DFT results

Formula	Symmetry	Case	Method	Remark	Average electron effective mass [m_e]
Sn₂GeSiO₈	I-4	(110) biaxial strain, ε = -0.8%	revTPSS	-	0.21
NaYC₂O₆	C2	+1.6% strain applied along the [100] axis	PBE	doubtful	2.16